Computed values

DFT-r2SCAN predicts that Al3Sc6InGa2N12 (#2) has a mean distance from Ga to its 6 nearest neighbours of 2.154 Å.